Fe$_{2}$Si (space group P$\bar{3}$m1, no. 164), Si-site Cr, 1 out of 12 / DFT (PBEsol) (remark: doubtful) / lattice constant a 3.885 Å / lattice constant c 4.778 Å / mean distance from the doped site to its 8 nearest neighbours 2.416 Å / change in volume per atom 0.158 %
CaPS$_{3}$, free-standing 2D crystal / HSE06 hybrid DFT / ionization potential 7.6 eV
Cr$_{2}$Rh$_{5}$ (space group C2/c, no. 15), (001)-oriented surface, slab thickness = 13.5 Å / r2SCAN meta-GGA (remark: doubtful) / net moment 0.5 μB per atom
Mg2In4AlZnSn4 (space group I222) / r2SCAN+rVV10 / volume 24 Å³ per atom
CSi$_{7}$ (space group C2/m, no. 12), (100)-oriented surface, slab thickness = 11.2 Å / vdW-DF-cx / density of states within about 0.2 eV of the Fermi level 0.343 states/eV per atom
InSnBr$_{3}$ (space group R3c, no. 161), In-site Cd, 1 out of 6 / r2SCAN meta-GGA (remark: doubtful: it includes the strain energy of another functional's geometry) / substitution energy 1.4 eV
Zr$_{6}$C$_{2}$O (space group Pnnm, no. 58), (010)-oriented surface, slab thickness = 11.3 Å / DFT (PBEsol) / surface energy 2.3 J/m²
LaRh$_{2}$GaGe (space group I4mm, no. 107) / r2SCAN meta-GGA / lattice constant a 4.243 Å / lattice constant c 10.44 Å